Computed values

1. hydroxyl-covered monoclinic ZrO2(-111) with a bridging OH density of 4.5 × 10¹⁴ cm⁻², surface O atom (bonded to 2 Zr, and to Zr of the adsorbate; 0.4 Å below the adsorbate-free surface's top heavy atom) beside the adsorbed product of the step (O)2Zr(NEtMe)2* + H2O → (O)2Zr(NEtMe)(OH)* + HNEtMe (earlier: Zr(NEtMe)4 binds at O-H and loses NEtMe as HNEtMe, then the grafted group loses NEtMe as HNEtMe to another O-H), coverage 0.75 per nm²: r2SCAN+rVV10 (remark: the product may have lower forms) shortest bond length O-Zr 2.02 Å, longest bond length O-Zr 2.20 Å, bond length O-Zr (to the adsorbate) 2.04 Å